According to hybrid DFT (HSE06), the lead cadmium bromide PbCd2Br6 (space group No. 12) has a theoretical band gap of 3.6 eV.
At the DFT (r2SCAN) level, intermetallic Ca2MgCu2 (space group No. 71) shows a theoretical band gap of 0.0 eV.
At the hybrid DFT (HSE06) level, the bismuth indium tantalum oxide Bi2InTaO7 (space group No. 74) shows a theoretical band gap of 3.2 eV. In the lab, Bi2InTaO7 (Fd-3m) shows a band gap of 2.81 eV.
At the hybrid DFT (HSE06) level, the titanium vanadium oxide TiVO3 (space group No. 148) shows a theoretical band gap of 1.6 eV.